With r2SCAN with HSE06 band edges, we obtain for antisite tungsten on the lutetium sublattice in WLu6O12 (R-3) (remark: further charges may be stable) a transition level above valence band (+3/+2) of 3.07 eV, a transition level below conduction band (+3/+2) of 1.24 eV, a transition level above valence band (+2/+1) of 3.37 eV and a transition level below conduction band (+2/+1) of 0.95 eV.
With HSE06, we obtain for an oxygen vacancy in yavapaiite-type BaSnP2O8 (site 4i at 0.31 0 0.88) (remark: further charges may be stable) a transition level above valence band (+2/0) of 2.76 eV and a transition level below conduction band (+2/0) of 3.18 eV.
Calculations on a zirconium-on-lanthanum substitution in La3ONS2 (C2/m) (site 4i at 0.39 0 0.05) with r2SCAN with HSE06 band edges (remark: further charges may be stable) yield a transition level above valence band (+1/0) of 2.88 eV.
Calculations on O on As's site in chalcopyrite BeSnAs2 (I-42d) with HSE06 yield a transition level above valence band (+1/0) of 0.05 eV, a transition level below conduction band (+1/0) of 1.29 eV, a transition level above valence band (0/-1) of 0.12 eV, a transition level below conduction band (0/-1) of 1.21 eV, a transition level above valence band (-1/-2) of 1.03 eV and a transition level below conduction band (-1/-2) of 0.31 eV.
With r2SCAN with HSE06 band edges, we obtain for a promethium-on-calcium substitution in ZrCa2O4 (Pbam) (remark: further charges may be stable; 4f levels left out) a transition level above valence band (+1/0) of 4.84 eV.
Calculations on a tungsten-on-tantalum substitution in barium metatantalate (P-31m) with r2SCAN with HSE06 band edges yield a transition level above valence band (+1/0) of 3.98 eV, a transition level below conduction band (+1/0) of 1.95 eV, a transition level above valence band (0/-1) of 4.45 eV, a transition level below conduction band (0/-1) of 1.48 eV, a transition level above valence band (-1/-2) of 5.26 eV and a transition level below conduction band (-1/-2) of 0.67 eV.
Calculations on an antimony vacancy in IrSbTe (P213) with HSE06 yield a transition level above valence band (0/-1) of 0.79 eV, a transition level below conduction band (0/-1) of 0.47 eV, a transition level above valence band (-1/-2) of 0.92 eV and a transition level below conduction band (-1/-2) of 0.34 eV.
Calculations on Te on W's site in 2H-WTe2 (P63/mmc) with HSE06 yield a transition level above valence band (+1/0) of 0.27 eV, a transition level below conduction band (+1/0) of 0.97 eV, a transition level above valence band (0/-1) of 0.77 eV, a transition level below conduction band (0/-1) of 0.47 eV, a transition level above valence band (-1/-2) of 0.88 eV and a transition level below conduction band (-1/-2) of 0.36 eV.
Calculations on an indium vacancy in CuPt-ordered In2AsP (R3m) (site 3a at 0 0 0) with HSE06 (remark: further charges may be stable) yield a transition level above valence band (+3/+1) of 0.07 eV and a transition level below conduction band (+3/+1) of 0.76 eV.
Calculations on interstitial Cd in Mg2Cd3Se5 (I-4m2) with r2SCAN+rVV10 with HSE06 band edges (remark: further charges may be stable) yield a transition level above valence band (+2/+1) of 2.12 eV and a transition level below conduction band (+2/+1) of 0.13 eV.
With HSE06, we obtain for As on In's site in InGa3As4 (P-43m) a transition level above valence band (+2/+1) of 0.61 eV, a transition level below conduction band (+2/+1) of 0.39 eV, a transition level above valence band (+1/0) of 0.96 eV and a transition level below conduction band (+1/0) of 0.04 eV.
With r2SCAN with HSE06 band edges, we obtain for an yttrium vacancy in double perovskite strontium yttrium tantalate a transition level above valence band (+3/+2) of 0.83 eV, a transition level above valence band (+2/+1) of 1.23 eV, a transition level above valence band (+1/0) of 1.38 eV and a transition level below conduction band (+1/0) of 4.10 eV.
With HSE06, we obtain for interstitial B in CsNbB2O6 (Pmn21) a transition level above valence band (+3/+2) of 3.29 eV.
Calculations on antisite antimony on the aluminum sublattice in AlIn3Sb4 (I-42m) with DD-RSH-CAM yield a transition level above valence band (+2/+1) of 0.46 eV, a transition level below conduction band (+2/+1) of 0.45 eV, a transition level above valence band (+1/0) of 0.70 eV and a transition level below conduction band (+1/0) of 0.21 eV.
Calculations on Sn on Sb's site in YSbS3 (P21/m) with HSE06 yield a transition level above valence band (+1/0) of 0.17 eV, a transition level below conduction band (+1/0) of 1.22 eV, a transition level above valence band (0/-1) of 0.28 eV and a transition level below conduction band (0/-1) of 1.10 eV.
With HSE06, we obtain for an oxygen-on-bismuth substitution in BiCa2F (P21/c) a transition level above valence band (+1/0) of 1.09 eV, a transition level below conduction band (+1/0) of 0.47 eV, a transition level above valence band (0/-1) of 1.12 eV and a transition level below conduction band (0/-1) of 0.44 eV.
Calculations on a silicon vacancy in CdAg4Si2S7 (Cc) (site 4a at 0.14 0.19 0.72) with HSE06 yield a transition level above valence band (+2/+1) of 0.02 eV.
Calculations on a vanadium-on-tin substitution in SnIn2MgAs4 (I-42m) with HSE06 yield a transition level above valence band (0/-1) of 0.26 eV and a transition level below conduction band (0/-1) of 0.65 eV.
Calculations on an arsenic vacancy in luzonite-type GaIn3As4 (P-43m) with HSE06 yield a transition level above valence band (+1/0) of 0.58 eV and a transition level below conduction band (+1/0) of 0.00 eV.
With HSE06, we obtain for an aluminum-on-tin substitution in copper magnesium tin selenide (I-4) a transition level above valence band (0/-1) of 0.05 eV and a transition level below conduction band (0/-1) of 0.92 eV.
With HSE06, we obtain for an interstitial hydrogen atom in SnIn2ZnP4 (I-42m) a transition level above valence band (+1/-1) of 1.22 eV and a transition level below conduction band (+1/-1) of 0.23 eV.
Calculations on an iron-on-gallium substitution in GaCa6N5 (P63/mcm) with r2SCAN with HSE06 band edges (remark: further charges may be stable) yield a transition level above valence band (+2/+1) of 0.13 eV.
Calculations on the arsenic–phosphorus complex (As_C–P_C) in cubic diamond (carbon) with r2SCAN (remark: As_C–P_C(0) is lower with its parts further apart; As_C–P_C(-1) is lower with its parts further apart) yield a transition level above valence band (0/-1) of 4.65 eV.
With r2SCAN with HSE06 band edges, we obtain for a niobium-on-zirconium substitution in TiZr3O8 (I-42m) (site 4d at 0 0.5 0.25) (remark: further charges may be stable) a transition level above valence band (+1/0) of 4.10 eV and a transition level below conduction band (+1/0) of 1.03 eV.
With DD-RSH-CAM, we obtain for an iodine-on-selenium substitution in RuPSe (P21/c) a transition level above valence band (+1/0) of 0.30 eV, a transition level below conduction band (+1/0) of 0.33 eV, a transition level above valence band (0/-1) of 0.44 eV and a transition level below conduction band (0/-1) of 0.18 eV.
With r2SCAN+rVV10 with HSE06 band edges, we obtain for a selenium self-interstitial in Sr6SeS5 (C2/m) a transition level above valence band (+2/+1) of 0.05 eV, a transition level below conduction band (+2/+1) of 3.31 eV, a transition level above valence band (+1/0) of 0.40 eV, a transition level below conduction band (+1/0) of 2.96 eV, a transition level above valence band (0/-2) of 3.26 eV and a transition level below conduction band (0/-2) of 0.10 eV.
With HSE06, we obtain for an oxygen-on-antimony substitution in CuAu-ordered Ga2SbAs (P-4m2) a transition level above valence band (+1/-1) of 0.17 eV and a transition level below conduction band (+1/-1) of 0.49 eV.
Calculations on an oxygen-on-antimony substitution in 2H-gallium antimonide with DD-RSH-CAM yield a transition level above valence band (+1/-1) of 0.23 eV and a transition level below conduction band (+1/-1) of 0.53 eV.
Calculations on an oxygen self-interstitial in BaGeTeO6 (P312) with r2SCAN with HSE06 band edges yield a transition level above valence band (+2/+1) of 1.01 eV.
Calculations on a nitrogen self-interstitial in hafnium(IV) nitride (C2/m) with r2SCAN with HSE06 band edges (remark: further charges may be stable) yield a transition level above valence band (+3/+2) of 0.34 eV.
Calculations on a lithium-on-strontium substitution in NbGaSr2O6 (I4/m) with DD-RSH-CAM yield a transition level above valence band (0/-1) of 1.47 eV and a transition level below conduction band (0/-1) of 4.65 eV.
With DD-RSH-CAM, we obtain for an antimony-on-tellurium substitution in Bi2Te4O11 (P21/c) (site 4e at 0.18 0.64 0.07) a transition level above valence band (+1/-1) of 2.30 eV and a transition level below conduction band (+1/-1) of 2.53 eV.